DFT results

* diamond cubic Si (Fd-3m), interstitial Mo, charge +1, spin 1/2, about C3v symmetry, nucleus: Si with 4 Si at 2.34 to 2.35 Å, 4.83 Å from the atom with the most spin: PBEsol on HSE06 geometries (remark: sensitive to the k-mesh; rough, as it's sensitive to the k-mesh; the isotropic part lacks core polarization) isotropic ²⁹Si hyperfine coupling a -15.8 MHz, axial ²⁹Si hyperfine coupling b (A∥ = a + 2b) -4.19 MHz
* gas-phase reaction VO(NEt2)3 → VO(NEt2)2 + NEt2: ωB97M-V//PBE0-D3(BJ) (remark: not checked against measurements) bond dissociation enthalpy at 298 K 267.4 kJ/mol, Gibbs energy of reaction at 298 K and 1 bar 202 kJ/mol, Gibbs energy of reaction at 500 K and 1 bar 157 kJ/mol, Gibbs energy of reaction at 700 K and 1 bar 113 kJ/mol
* Ir3La7 (P63mc), r2SCAN-relaxed structure: DFT (r2SCAN) ballistic conductance per area (across the (0001) plane) 0.312 ×10¹⁵ S/m², ballistic conductance per area (across the (10-10) plane) 0.232 ×10¹⁵ S/m², ballistic conductance per area (across the (11-20) plane) 0.233 ×10¹⁵ S/m², ballistic conductance per area (across the (10-11) plane) 0.296 ×10¹⁵ S/m²
* otherwise uncovered Si0.5Ge0.5(001)-2×1, commensurate with the silicon lattice at −2.0% strain, reaction SiH2CH3* → SiH(CH3)* + H* (decomposition of an adsorbed fragment; the group's H moves to a surface Si atom that is three or more bonds from its site, and its Si atom bonds to a surface Ge atom that is two bonds from its site) at the two atoms of one dimer (Si-SiH2CH3 and Si-H), 2.36 nm² supercell: r2SCAN+rVV10 (remark: not checked against measurements; one random arrangement of the alloy) reaction energy (to the product, at the best site found) -0.69 eV
* gas-phase electron-impact dissociative ionization e + IrO2Br → IrO2⁺ + Br + 2e: CCSD(T)//ωB97X-D3(BJ) (remark: not checked against measurements; some of this molecule's thresholds have a large triples correction) thermochemical threshold energy at 0 K 13.33 eV
* wurtzite zinc(II) oxide, Pd incorporated on the Zn sublattice: r2SCAN with HSE06 band edges (remark: a charge may not be stable; a further charge may be stable) lowest stable charge -1 e
* polar orthorhombic (Pca21) ZrO2 with Sr on 3.12% of the cation sites and compensating vacancies on 1.56% of the O sites, (001) film, equibiaxial strain -3%, one SQS realization (Zr31SrO63), lowest unconstrained path found for polarization switching in 32 f.u.: HSE06 on r2SCAN+rVV10 geometries (remark: not checked against measurements; the path passes a structure below both polar states) switching barrier 24.4 meV per formula unit
* interstitial Al atom in amorphous SiOC with 9% C and no H, charge state q = 0, lowest-energy site per supercell, averaged over supercells: DD-PBE0 on r2SCAN geometries (remark: not checked against measurements; the glass is a bond-switching model) solution energy (against a free Al atom) -2.69 eV